[r2SCAN meta-GGA] MgLa2 (P4/mmm), (110) surface, 7.9 Å film: work function φ = 3.09 eV